Ba2MoWO6 in Fm-3m | r2SCAN meta-GGA | density 7.972 g/cm3 | average nearest-neighbour interatomic distance 2.168 Å | cell length a 8.153 Å | mean interatomic distance between molybdenum and its 6 nearest neighbouring atoms 2.104 Å | mean interatomic distance between tungsten and its 6 nearest neighbouring atoms 1.973 Å